Simulation summary

* Si(100)(2×1)-H, one H atop each dimer atom, etch step (*Si)2(*SiH)GeF + HF(g) → (*Si)2GeF2 + *SiH2 (HF breaking the Ge-Si dimer bond; Ge in place of the reacting Si atom), surface unit cell of 1.18 nm²: rev-vdW-DF2//r2SCAN+rVV10 (remark: not checked against measurements) adsorption energy before reaction (negative if bound) -0.43 eV, reaction energy ΔEr from the isolated reactants to the product -0.61 eV